Simulation summary

a-InGaZnO4 (cooling rate 3 K/ps), O atom (bonded to 3 Ga; 2.73 Å from the defect) at an O vacancy (charge +2; the missing O was bonded to 1 In, 1 Ga and 1 Zn; nearest metals Ga at 2.2 Å, In at 2.3 Å, Zn at 2.3 Å, Zn at 2.7 Å and Zn at 3.2 Å) by r²SCAN (remark: such values missed their lab check; a learned potential made the glass) → NQCC C_Q for ¹⁷O 5.17 MHz, electric-field-gradient (EFG) asymmetry η 0.33
Ir [Fm-3m], free-standing 0.81 nm diameter [111] nanowire, 24 atoms per repeat, 300 K, current along the wire by RPBE on rescaled r2SCAN geometries (remark: not checked against measurements; functionals differ widely on its moments; the k-mesh may miscount a channel; very sensitive to the Fermi level) → Sharvin conductance 2.68 G₀, specific ballistic conductance Gb/A 0.397 ×10¹⁵ S/m², ballistic conductance per unit area relative to bulk 0.212, σ/σ_bulk (same constant τ) 0.0309, fraction of the ballistic conductance carried by the more conductive spin channel 50 %
P(CH3)3(ads) on Al-terminated CuAl2(001), θ phase by rev-vdW-DF2 (remark: this method missed its lab check on binding energies) → harmonic Gibbs free energy of adsorption at 10 Pa and 200 °C 0.04 eV, harmonic Gibbs free energy of adsorption at 10 Pa and 300 °C 0.28 eV, harmonic Gibbs free energy of adsorption at 10 Pa and 400 °C 0.52 eV
InO⁺ (weakly bound adduct) + O⁻ channel in electron-impact dipolar dissociation of gas-phase InO2 by PBE0-D3(BJ)//ωB97X-D3(BJ) (remark: not checked against measurements) → thermodynamic threshold (T = 0 K) 9.83 eV
Mo(110) (clean surface), reaction MoO2Cl2 → MoO2Cl* + Cl* at a full inhibitor layer of 2,2,6,6-tetramethyl-3,5-heptanedione (enol) (bound by Hthd → C11H19O2* + ½ H2; 1.3 per nm²), surface cell area 1.54 nm², p = 10 Pa by transition-state theory on rev-vdW-DF2//r2SCAN+rVV10 (remark: not checked against measurements; an upper limit; with estimated vibrations) → log10 γ (γ = reaction probability per collision) at 400 °C 0.0
the reaction RhCl3* → RhCl2* + Cl* on Si-terminated MnP-type RhSi(011) (axes b < a < c) precovered with 3.8 N(CH3)2 per nm², 1.58 nm² cell by rev-vdW-DF2 (remark: this method missed its lab check on clean surfaces' barriers; the layer rearranges into a higher form than its reference, and a lower one may exist) → apparent activation energy relative to the gas-phase reactant -4.15 eV, ΔETS relative to the clean surface (gas-phase reference for both) 0.26 eV
gaseous InMe(iPr), name: isopropyl(methyl)indium by ωB97M-V//ωB97X-D3(BJ) → In 5p character of the vertically ionized orbital 39 %, C 2p character of the vertically ionized orbital 23 %, In 5s character of the vertically ionized orbital 23 %, H 1s character of the vertically ionized orbital 5 %, ionized-orbital character not attributable to occupied free-atom shells (vertical ionization) 6 %, root-mean-square orbital radius r_rms of the electron removed by vertical ionization 2.1 Å
additional potassium atom in the amorphous Al2O3 matrix, net charge +1, Fermi energy at midgap, cell average over ground-state sites by r²SCAN (remark: not checked against measurements; a learned potential made the glass; the glass settled further in some cells) → heat of solution relative to bulk K -1.21 eV, solution energy relative to a free K atom -2.06 eV
methyl-terminated amorphous SiO2 with residual OH (2.8 Si-CH3 and 1.4 OH per nm²), a model of SiOCH, reaction O-H* + Ru(EtCp)(NC4H4) → O-Ru(EtCp)* + pyrrole (Ru(EtCp)(NC4H4) = (ethylcyclopentadienyl)(pyrrolyl)ruthenium) at a full inhibitor layer of (dimethylamino)trimethylsilane (bound by SiMe3(NMe2) + H* → SiC3H9* + C2H7N; 0.7 per nm²), surface cell area 1.45 nm², p = 10 Pa by transition-state theory on rev-vdW-DF2//r2SCAN+rVV10 (remark: not checked against measurements; one patch of a glass that a learned potential made; the slab may have a lower form; with estimated vibrations) → Arrhenius activation energy of the gaseous product's desorption step, 250 °C 0.89 eV, log10 k in s⁻¹ for the product desorption step at 250 °C 8.9
TiI on the Si-terminated C49-TiSi2(021) surface (a < c < b) by RPBE//rev-vdW-DF2 (remark: the same calculation in rev-vdW-DF2 missed its lab check) → formation energy (reference species: Ti(s), HI(g), H2(g)) -2.37 eV
TiCl4 on unpassivated IrO2(110), adsorbed without dissociation, 0.83/nm² by rev-vdW-DF2 (remark: the same calculation in r2SCAN+rVV10 missed its lab check; may include a relaxation of the slab itself; partly dissociated, with a bond stretched by over 18%; the thin slab distorts; at best metastable, as a reacted form is lower in r2SCAN+rVV10) → adsorption energy (negative if bound) -1.94 eV
polar Pca2₁ phase of Hf0.5Zr0.5O2 with 6.25 cat.% Y and compensating vacancies on 1.56% of O sites, (001) thin film under -1% epitaxial strain, equal biaxial, one Hf15Zr15Y2O63 SQS supercell, single-domain, Cartesian 1 along the longest lattice vector of the polar cell, 3 along +P with fluorite as the zero of polarization by r²SCAN (remark: not checked against measurements) → e33 -0.96 C m⁻², e31 -1.04 C m⁻², e32 -1.52 C m⁻², e15 -0.12 C m⁻², e24 0.72 C m⁻²
bare Ru(0001) against SiOCH (modelled by methylated amorphous SiO2 with 2.8 Si-CH3 and 1.4 OH per nm²), initial uptake of bis(ethylcyclopentadienyl)ruthenium after the inhibitor 1,2,4-triazole (100 Pa; a full layer wherever it stays), P_prec = 10 Pa by transition-state theory on optB88-vdW//r2SCAN+rVV10 (no better than guessing on published processes) (remark: r2SCAN+rVV10 missed its lab check on sticking probabilities; first steps on ideal surfaces, not a film's selectivity; one patch of a glass that a learned potential made; the limits are for a further step that takes 1 s or no time; the slab may have a lower form; this approach missed its lab check on selectivity; uptake on Ru(0001) is rough; uptake on SiOCH may be too high) → log10 uptake-rate ratio, Ru(0001) over SiOCH, at 150 °C (lower bound) 9.1, maximum log10 ratio of uptake rates, Ru(0001) over SiOCH, at 150 °C (upper bound) 12.8
elementary step CH3NH2* → CH3NH* + H* at the Co/Si-terminated (110) surface of CoSi2 by rev-vdW-DF2 (remark: not checked against measurements) → ΔrE for separately adsorbed species -0.36 eV
isolated TiO2(100) slab of 8 cation layers cleaved from bulk anatase (I41/amd), 2×1 cell, with 4 × (O replaced by 2 F) on each face per 72 Å² cell by PBEsol on r2SCAN+rVV10 geometries (remark: not checked against measurements) → γ_surf (mean of both faces, relative to the crystal and free HF and H2O at 0 K) -0.5 J/m^2, reaction energy ΔEr of the pristine film with HF, releasing H2O, per O replaced by 2 F (negative if favourable) -1.393 eV, size of the vacuum-level shift from one face to the other 0.00 eV
Ru(0001), with a quarter layer of O in hcp hollows (2×2), surface O atom (bonded to 3 Ru, and to Ti of the adsorbate; 0.1 Å above the adsorbate-free surface's top heavy atom) beside intact adsorbed Ti(NMe2)4, coverage 0.99 per nm² by RPBE ΔSCF on r2SCAN+rVV10 geometries (remark: its lab check passed, but had no case like this) → BE(O 1s) relative to the Fermi edge with single-line experimental calibration 530.91 eV
single gas-phase pair of neutral H and C atoms, lowest-energy electronic solution found, vs. two non-interacting atoms by scalar-relativistic ωB97M-V (remark: not checked against measurements) → potential energy of interaction with the atoms 0.6 Å apart 9.268 eV, potential energy of interaction with the atoms 0.7 Å apart 2.710 eV, potential energy of interaction with the atoms 0.8 Å apart -0.797 eV, potential energy of interaction with the atoms 0.9 Å apart -2.588 eV
cubic PbCdNa2 [F-43m, No. 216], structure optimized with r2SCAN by PBEsol + Boltzmann transport with a constant relaxation time (remark: the same calculation in r2SCAN missed its lab check on Hall coefficients for a constant mean free path) → low-field ordinary Hall constant at 295 K (positive if hole-like) -22.4 ×10⁻¹⁰ m³/C
InP, antimony-for-indium substitution, +2 charge state, 1 × 10²⁰ defects per cm³, at 300 K within the relaxation time approximation, excluding scattering by free carriers by r2SCAN + T-matrix and Boltzmann transport (remark: this method missed its lab check on dopants that give free carriers; the defect's scattering is probably a little low) → frequency at which the cumulative κL reaches 50% of its total 1.3 THz, phonon MFP at 50% thermal conductivity accumulation 590 nm
gaseous SnH2Cl, name: chlorodihydridotin by ωB97M-V without VV10//ωB97X-D3(BJ) → dipole moment 2.45 D
wurtzite-type GaN with yttrium substituted on 8.33% of the cation sites, (0001) film, biaxial strain ε = 0%, one quasi-random cation arrangement in a Ga44Y4N48 cell by LDA (remark: not checked against measurements) → piezoelectric coupling coefficient kt^2 3.8 %
a-InGaZnO (In:Ga:Zn = 2:1:2), Ga atom (bonded to 4 O; 3.61 Å from the defect) at an O vacancy (charge 0; the missing O was bonded to 1 In, 1 Ga and 2 Zn; nearest metals Zn at 1.6 Å, Ga at 1.8 Å, Zn at 1.8 Å, In at 2.9 Å and Zn at 3.4 Å) by r²SCAN (remark: such values missed their lab check; a learned potential made the glass) → ⁷¹Ga quadrupolar coupling constant C_Q -20.5 MHz, electric-field-gradient (EFG) asymmetry η 0.44
one Ag atom on free-standing monolayer 1T-ZrS2 with one S vacancy in the upper face by RPBE on r2SCAN+rVV10 geometries (remark: not checked against measurements) → activation energy for passing through the sheet from above, starting from the landing site 2.97 eV, penetration barrier from below, relative to the landing site 1.87 eV
third transition state in the aqueous cleavage of the Si-O bond of SiF3-OGe(OH)3 (a cluster model of SiGe's oxide) by HF with H3O⁺, 3 further explicit waters, etchant at 1 mol/L, its parts already together, associative path; at this point: H transfer by ωB97M-V/SMD//B3LYP-D4 → Si–O(leaving group) Wiberg bond index 0.47, IAO net charge q(Si) of the central atom 2.00 e, IAO partial charge of the leaving oxygen atom -0.86 e